Formula & Space group & Case & Method & Result \\
\hline
monoclinic PtNiGeSi & No. 6 & external pressure of 5 GPa & SCAN & density of states within about 0.2 eV of the Fermi level 0.308 states/eV per atom \\
orthorhombic NiGe & - & (010) in-plane biaxial strain of -1% & DFT-PBE & density of states within about 0.2 eV of the Fermi level 0.312 states/eV per atom; energy relative to the unstrained cell 1.622 meV/atom; mean in-plane stress, positive in tension -1.494 GPa \\
TaSnS3Se & - & sheet, +1% biaxial strain in its plane & DFT (LDA) & density of states within about 0.2 eV of the Fermi level 0.370 states/eV per atom \\
HfMnSi2 & Pmn21 & - & PW91 & density of states within about 0.2 eV of the Fermi level 0.389 states/eV per atom; spin polarisation near the Fermi level 50.94 %; largest spin moment on one atom 1.140 μB \\
orthorhombic zirconium niobium nitride ZrNb$_{2}$N$_{3}$ & No. 71 & - & DFT-r2SCAN & density of states within about 0.2 eV of the Fermi level 0.326 states/eV per atom \\
orthorhombic TiMo$_{6}$ intermetallic & No. 69 & (010) in-plane biaxial strain of -0.8% & DFT-PBEsol & density of states within about 0.2 eV of the Fermi level 0.714 states/eV per atom; energy relative to the unstrained cell 2.790 meV/atom; mean in-plane stress, positive in tension -3.355 GPa \\
hexagonal molybdenum nitride MoN & No. 186 & P = 10 GPa, initial structure: wurtzite & DFT-PBE & density of states within about 0.2 eV of the Fermi level 0.634 states/eV per atom; enthalpy relative to the NiAs type structure 346.6 meV/atom \\
Co2Ni2GeSi3 & Pm & -1% biaxial strain in the (001) plane & vdW-DF & density of states within about 0.2 eV of the Fermi level 0.414 states/eV per atom; energy relative to the unstrained cell 2.126 meV/atom; mean in-plane stress, positive in tension -2.758 GPa \\
rhombohedral PbSnBi$_{2}$ intermetallic & No. 160 & external pressure of 6 GPa & DFT-r2SCAN & density of states within about 0.2 eV of the Fermi level 0.481 states/eV per atom \\
tetragonal Cu$_{2}$NI & No. 119 & external pressure of 4 GPa & DFT-PBE & density of states within about 0.2 eV of the Fermi level 0.645 states/eV per atom; mean Fermi velocity 3.540 10⁵ m/s \\
trigonal Au$_{3}$Sb$_{4}$Sn$_{2}$ & No. 164 & - & DFT-PBE & density of states within about 0.2 eV of the Fermi level 0.388 states/eV per atom \\
SnSeTe & P3m1 & - & PBE+D3(BJ) & density of states within about 0.2 eV of the Fermi level 0.513 states/eV per atom; mean Fermi velocity 7.026 10⁵ m/s \\